YZr2N3 (space group I4/mmm), (001) surface, 7.0 Å film / r2SCAN meta-GGA / DOS within ~0.2 eV of E_F 0.227 states/eV per atom